Computed values

HSE06 gives ordered Rb0.5K0.5SbS2 (#5) ((001) in-plane biaxial strain of +1.6%) a unit-cell parameter a of 9.123 Å, a lattice constant b of 9.901 Å, a cell parameter along the c axis of 6.901 Å, a crystal density of 3.112 g cm⁻³, an average nearest-neighbor distance of 2.646 Å and a minimum first-shell coordination distance d_min of Rb of 3.326 Å.

PET-OMAD-S+D3(BJ) (machine-learned potential) predicts that ordered AuAlS0.5Se1.5 (#5) has a minimum optical phonon frequency ω_min at the Γ point (imaginary modes negative) of 49.17 cm^-1.